DFT results

- amorphous multicomponent oxide with In, Ga and Zn cations in a mole ratio of 2:1:2, nearest metal to an H on metal at an O vacancy holding one H (charge +1): r2SCAN meta-GGA (remark: such values missed their lab check; a learned potential made the glass; some sites include a lasting rearrangement of the glass) maximum magnitude of C_Q(⁷¹Ga) over 9 such Ga sites 26.0 MHz, std. dev. (1σ) of abs(C_Q) for ⁷¹Ga over 9 sites where the atom is Ga 6.9 MHz